Computed values

compound & space group & system & functional & remark & result \\
\hline
In2O3 (amorphous) & - & O atom (bonded to 4 In; 2.97 Å from the defect) at interstitial H (charge -1; as a hydroxyl; nearest metals In at 2.5 Å, In at 2.6 Å, In at 2.7 Å, In at 2.9 Å and In at 3.0 Å) & LAK on r2SCAN geometries & such values missed their lab check; a learned potential made the glass; it may ionize in a larger cell; metals trap two of the electrons, and in HSE06 such forms are almost never as stable as charge +1 & ¹⁷O QCC (C_Q) -1.27 MHz \\
wurtzite BeO & P63mc & B on Be's site next to a vacancy of Be, in its lowest form at each charge & DFT-HSE06 & not checked against measurements & relaxation volume in charge state 0 -0.1 Å³; slope of the defect formation energy versus biaxial strain in the (001) plane (tensile positive) for charge state 0 -37 meV/%; strain derivative of the defect formation energy for uniaxial stress along [100] (tensile strain positive), charge state 0, minimum over defect orientations -16 meV/%; highest slope of formation energy vs. tensile strain among defect orientations, uniaxial stress along [100], charge 0 -13 meV/% \\
gaseous PEt & - & name: ethylphosphorus & binary-encounter-Bethe (BEB) theory on G0W0 levels//ωB97X-D3(BJ) & not checked against measurements & total electron-impact ionization cross section at 70 eV 9.98 Å²; total electron-impact ionization cross section at 100 eV 9.43 Å²; total electron-impact ionization cross section at 200 eV 7.16 Å²; total electron-impact ionization cross section at 500 eV 4.05 Å²; total electron-impact ionization cross section at 1000 eV 2.42 Å² \\
rhombohedral AlLaO3 & - & lithium interstitial, in the lowest-energy configuration along its migration path & DFT-PBEsol & rough, as the host's stress is far from linear; depends on the cell's size; not checked against measurements & relaxation volume (charge state +1, electron reservoir at the VBM) 7.4 Å³; relaxation volume in charge state +1 with the Fermi level at the conduction band minimum 6.2 Å³ \\
amorphous Si28B24N54C8H10 cell representing SiBCN with 8 at.% H & - & reaction Si-N + CH3OH → Si-OCH3 + H-N of one molecule with one Si-N bond, scission of a representative 1.75 Å bond, with 4 N around the attacked silicon and 3 Si around the leaving nitrogen, whose other bonds lie 99° and 125° from it & PBE0-D3(BJ) on r2SCAN+rVV10 geometries & the glass is a bond-switching model; this glass's gap and easiest reactions may be those of defects; the attacked bond doesn't fully break & calculated E_g(Γ) at the transition state 3.77 eV; calculated E_g(Γ) of the product cell 3.78 eV \\
the reaction Ir(CH2CHCH2)* → Ir* + CH2CHCH2* on Si-terminated IrSi(011) (axes b < a < c) precovered with 15.3 Si per nm² & - & 1.57 nm² cell & harmonic transition-state theory on RPBE//rev-vdW-DF2 & the surface itself rearranges; an adsorbed state may be short-lived; the layer is metastable; no saddle was found on the path & decadic logarithm of the forward rate coefficient in s⁻¹ at 200 °C 7.9; decadic logarithm of the forward rate coefficient in s⁻¹ at 300 °C 8.8; decadic logarithm of the forward rate coefficient in s⁻¹ at 400 °C 9.4; log10 of the reverse rate coefficient in s⁻¹ per surface site at 300 °C, for unit coverages of the reacting species 13.1 \\
α-cristobalite SiO2(101) surface with 4.9 single silanol groups per nm² & - & band of the Si-O stretch of OH bonded to Si (mixed with the bend of OH bonded to Si; motion of the slab's own bonds; the higher in wavenumber of 2 such; 2 modes per cell) at the reacting site before the step O-H* + Hf(MeCp)2Me(OMe) → O-Hf(MeCp)2Me* + MeOH, slab model with a cell area of 1.6 nm² & DFT-PBEsol & such values missed their lab check in r2SCAN+rVV10 & intensity-weighted mean harmonic frequency 949 cm-1 \\
a single Pd adatom at a close-packed step of Ir(100) & - & - & transition-state theory on PBEsol with r2SCAN+rVV10's prefactor & the same calculation in r2SCAN+rVV10 missed its lab check on barriers & edge-diffusion jump rate per path along the base of the step at 25 °C 74 s⁻¹; edge-diffusion jump rate per path along the base of the step at 100 °C 11000 s⁻¹; edge-diffusion jump rate per path along the base of the step at 250 °C 3.2e+06 s⁻¹; edge-diffusion jump rate per path along the base of the step at 400 °C 7.4e+07 s⁻¹ \\
InAs(110) surface without adsorbates & - & reaction H2Se(g) → SeH* + H* (dissociative adsorption; SeH goes to the In atom and H to the As atom) at two bonded surface atoms (bare In and bare As), 1.57 nm² simulation cell & rev-vdW-DF2//r2SCAN+rVV10 & not checked against measurements & binding energy before reaction (negative if bound) -0.74 eV; energy change on going from the separated reactants to the product -0.92 eV \\
6-atom Mn nucleus on a Rh(111) substrate & - & no reaction with the surface & DFT-PBEsol & the same calculation in r2SCAN+rVV10 missed its lab check & energy change on going from the flat-lying to the heaped or upright form 1.33 eV \\
low-density non-crystalline InGaZnO4 (mass density 5.24 g/cm³) & - & H atom (of a hydroxyl; nearest O at 0.987 and 1.76 Å; its O has Zn at 2.00 Å (which has 4 O), Zn at 2.06 Å (4 O), Zn at 2.11 Å (4 O)) at interstitial H (charge +1; as a hydroxyl; nearest metals Zn at 2.4 Å, Zn at 2.4 Å, Zn at 2.7 Å, In at 2.8 Å and Ga at 2.9 Å) & LAK on r2SCAN geometries & such values missed their lab check, which had only other elements; a learned potential made the glass; includes a lasting rearrangement of the glass & nuclear quadrupole coupling constant C_Q of ²H 0.224 MHz; asymmetry parameter η of the electric field gradient tensor 0.09 \\
near-interface Si dangling bond backed by three C, SiO2 on 4H-SiC(1-100) & - & 0.2 Å into the 4H-SiC from interface 1, total charge 0, reaction: Si• + HF → Si-F + H & DFT-HSE06 & one path at one site in one model; the released atom ends up bonded, not free; the products have a lower arrangement; not checked against measurements & reaction energy 0.07 eV \\
zinc blende GaN with Be on 12.5% of the cation sites and Sn on 12.5% of the cation sites & - & stress-free, one quasi-random Ga36Be6Sn6N48 cell & DFT-r2SCAN & not checked against measurements & a-axis lattice constant 4.494 Å \\
alpha-Al2O3 & R-3c & Te on O's site, net spin 1 μB at charge +3 and 0 μB at charge +2, in a metastable form at charge +2 & DFT-HSE06 & one charge is never the lowest (negative U); from an extrapolated curve; such barriers missed their lab check, and real ones can be far lower & classical activation energy for electron capture at charge +3, from the CC diagram 1.77 eV \\
HfO2 & - & primary knock-on oxygen atom, monoclinic baddeleyite, a < b < c, β = 99°, bonded to 4 Hf, 192-atom supercell at 0 K, recoil along [-0.2 -0.29 -1], 33° from pointing at a bonded neighbour, impact parameter 0.9 Å to the O atom 2.5 Å ahead & r2SCAN molecular dynamics & this method missed its lab check in oxides & minimum recoil energy to leave any persistent lattice defect 41.0 eV; threshold displacement energy for Frenkel pair formation (not necessarily involving the struck atom) 41.0 eV \\
amorphous In-Ga-Zn oxide (In:Ga:Zn = 5:1:3) & - & In atom (bonded to 5 O; 2.70 Å from the defect) at an O vacancy holding two H (charge +2; as one H on metal and a hydroxyl; the missing O was bonded to 2 In and 2 Zn; nearest metals In at 1.9 Å, Zn at 2.1 Å, Zn at 2.2 Å, In at 2.6 Å and Zn at 3.7 Å) & DFT-r2SCAN & not checked against measurements; a learned potential made the glass; without the cell's charged background, about 0.2 eV higher per unit of positive charge; with the core hole its sign may differ & In 1s binding energy shift in the initial-state approximation, relative to the In mean in the pristine film 0.03 eV; ΔE_B(In 1s, initial state) with respect to the same site in the defect-free cell 0.20 eV \\
isolated Au adatom on strained Ti(0001) (in-plane ε_xx = ε_yy = −3%) & - & - & r2SCAN+rVV10 & this method missed its lab check on metal adatoms; the clean slab's structure differs between functionals & E_b of the adatom relative to the free atom (negative = bound) -4.445 eV \\
amorphous Ga-Zn mixed oxide with a molar Ga-to-Zn ratio of 1:5 & - & H atom (of a hydroxyl; nearest O at 0.965 and 2.69 Å; its O has Zn at 2.05 Å (which has 4 O), Zn at 2.13 Å (4 O), Zn at 2.47 Å (5 O)) at interstitial H (charge -1; as a hydroxyl; nearest metals Zn at 2.4 Å, Zn at 2.6 Å, Zn at 2.7 Å, Zn at 2.7 Å and Zn at 2.7 Å) & LAK on r2SCAN geometries & such values missed their lab check, which had only other elements; a learned potential made the glass; metals trap two of the electrons, and in HSE06 such forms are almost never as stable as charge +1; includes a lasting rearrangement of the glass & nuclear quadrupole coupling constant C_Q of ²H 0.309 MHz; asymmetry parameter η of the electric field gradient tensor 0.02 \\
amorphous In-Ga-Zn-O (In:Ga:Zn = 2:3:1) & - & O atom (bonded to 2 In and 2 Ga; 2.60 Å from the defect) at an O vacancy holding two H (charge 0; as two H on metals; the missing O was bonded to 1 In and 2 Ga; nearest metals Ga at 1.8 Å, In at 2.2 Å, Ga at 2.4 Å, Ga at 3.4 Å and Ga at 3.8 Å) & LAK on r2SCAN geometries & such values missed their lab check; a learned potential made the glass & ¹⁷O QCC (C_Q) 2.22 MHz \\
wurtzite AlN & P63mc & Ag on Al's site, charge -1, spin 1/2, about C3v symmetry, nucleus: N with 3 Al at 1.86 to 1.87 Å and 1 Ag at 2.14 Å, with the most spin & r2SCAN on HSE06 geometries & - & ¹⁴N nuclear quadrupole coupling constant 3.23 MHz; net spin within the atom's Voronoi cell 0.347 electrons \\
initially unpassivated GaAs(110) with bromine adsorbed to an areal density of 8.9 atoms/nm² & - & in-plane supercell area: 1.35 nm2 & r2SCAN+rVV10 & a rebuilt layer, which a real surface needn't reach; this method missed its lab check on level shifts & ΔV_vac relative to the unmodified surface, referenced to the bulk-like potential in the slab interior 0.77 eV \\
perovskite CaTiO3 with 1 La for Ca and 1 Sc for Ti in 8 formula units & - & one quasi-random cell, stress-free & DFT-PBEsol & not checked against measurements; the perovskite cell's tilts and polarity may come from its cation order & total energy relative to the perovskite end members (0.875 CaTiO3 + 0.125 LaScO3) 23.7 meV per formula unit \\
CdTe (space group F-43m) doped with 9.0×10²⁰ cm⁻³ Na occupying 6.25% of the Cd sublattice & - & periodic doping, neutral charge state, lattice vectors held at pristine r2SCAN+rVV10 values, SOC off & DFT-r2SCAN & not checked against measurements & distance of E_F below the VB edge 0.175 eV; depth of E_F below the CB edge 1.514 eV \\
ZrO2 (polar orthorhombic, No. 29) doped with Mg and Nb on 6.25% and 12.5% of the cation sites respectively & - & stress-free, one Zr26Nb4Mg2O64 SQS, homogeneous ferroelectric reversal, oxygen shifting across the cation planes via the Pbcm phase & DFT-r2SCAN & not checked against measurements & polarization reversal barrier 140.8 meV per formula unit; energy of the switched state relative to the initial state, with the dopant sites unchanged 4.8 meV per formula unit; spontaneous polarization P_s (half the switched charge along c) 71.3 μC/cm² \\
otherwise H-saturated Si(110) surface & - & band of the antisymmetric deformation of GeH3 bonded to Ge (2 modes per cell) at the reacting site after the step Ge2H6(g) → Ge2H5* + H* (at two bonded surface atoms (bare Si and bare Si)), slab model with a cell area of 1.3 nm² & DFT-PBEsol & not checked against measurements; the product may have lower forms & surface-normal component of the infrared intensity per cell 18 km/mol \\
bare (100) surface of TiC & - & ordered monolayer of the amine C8H19N (R-NH2 → RNH2*, R = octyl), molecules packed at 5.36 per nm², 1 to a cell & rev-vdW-DF2 & this kind of calculation missed its lab check; such tilts were far too large & tilt angle of the tails relative to the surface normal 23 degrees \\
CTa2 & P-3m1 & carbon-site beryllium, rich limits from the elemental reference phases or the onset of spontaneous vacancy formation, neglecting secondary compound phases & PBEsol on r2SCAN geometries & not checked against measurements & Be impurity formation energy in the Ta-rich limit, referenced to bulk Be 1.54 eV; Be impurity formation energy in the C-rich limit, referenced to bulk Be 3.54 eV \\
amorphous In-Ga-Zn-O (In:Ga:Zn = 2:1:1) & - & O atom (neighbours Ga at 1.96 Å (which has 5 O), Zn at 1.98 Å (4 O), Zn at 2.13 Å (5 O), In at 2.14 Å (6 O); 2.62 Å from the defect) at interstitial H (charge -1; as H on metal; nearest metals Ga at 1.6 Å, In at 2.6 Å, Ga at 2.7 Å, Zn at 2.7 Å and Ga at 2.8 Å) & DFT-r2SCAN & not checked against measurements; a learned potential made the glass; usually not the lowest form at this charge; without the cell's charged background, about 0.2 eV higher per unit of positive charge; with the core hole its sign may differ & O 1s binding energy shift in the initial-state approximation, relative to the O mean in the pristine film -0.43 eV; ΔE_B(O 1s, initial state) with respect to the same site in the defect-free cell -0.37 eV \\
GaSb & - & V_Sb, q = +3, defect density 1×10²⁰ cm⁻³, without phonon-carrier scattering & r2SCAN + T-matrix and Boltzmann transport & this method missed its lab check on dopants that give free carriers; the defect's scattering is probably a little low; a lower structure may have been missed; this charge state may not be the stable one & reduction in lattice thermal conductivity at 300 K 74 %; excess thermal resistivity at 300 K 79 m K/kW \\
parallel bilayer of CdI2-type ZnCl2 midway between AbC AbC and AbC BcA stacking & - & stacking listed bottom to top, anions in uppercase & rev-vdW-DF2 & not checked against measurements & ΔE_stack vs. AbC AbC 10.01 meV per unit cell; interlayer separation measured between the facing planes of atoms 3.164 Å \\
I adsorbed on clean Al(100), coverage 12.6 nm⁻² & - & in-plane supercell area: 1.27 nm2 & rev-vdW-DF2//r2SCAN+rVV10 & a lower structure may exist; a rebuilt layer, which a real surface needn't reach; r2SCAN+rVV10 missed its lab check on level shifts & φ 5.38 eV; change in surface work function compared with the surface before modification 0.94 eV \\
surface-hydroxylated anatase TiO2(001) (4.7 OH_t/nm²) & - & C atom (in C7H11NTi; bonded to 3 H and N; one of 2 alike) of the adsorbed product of the step O-H* + O-Ti(C5H5)(NMe2)2* → (O)2Ti(C5H5)(NMe2)* + HNMe2 (earlier: TiCp(NMe2)3 binds at O-H and loses NMe2 as HNMe2), at a coverage of 0.78/nm² & r2SCAN on r2SCAN+rVV10 geometries & the real surface's full reconstruction is left out; the product may have lower forms & ground-state q_Bader(C) 0.35 e; atoms-in-molecules (AIM) charge on C with the core vacancy present and its charge counted -0.76 e; ΔN_Bader of the adsorbate (core-hole state minus ground state, overestimates charge transfer) 0.16; spread of the C 1s initial-state shifts across like atoms (highest minus lowest) 0.06 eV \\